α-Al2O3 [R-3c], Si on Al's site next to a vacancy of O, charge -2, spin 1/2, about C1 symmetry / PBEsol on HSE06 geometries / net unpaired spin on all aluminum atoms combined 0.12 electrons / net unpaired spin on all oxygen atoms combined 0.32 electrons / net unpaired spin on all silicon atoms combined 0.55 electrons